DFT results

Task: estimate the DFT-HSE06 result for PRhTa [No. 62] (r2SCAN cell and atomic positions, with c > a > b).
Answer: average Fermi velocity 4.00 ×10⁵ m/s